{"formula": "KFeMoO5", "sg": "Ima2, #46", "xc": "r2SCAN+U", "volume per atom [Å³ per atom]": 16}